Calculated properties

monoclinic BaLu₂Te₄ [C2/m]
functional: r²SCAN+rVV10
magnetization M: 0.00 μ_B/atom

trigonal Bi₄SnTe₇ [P-3m1]
functional: rev-vdW-DF2
magnetization M: 0.00 μ_B/atom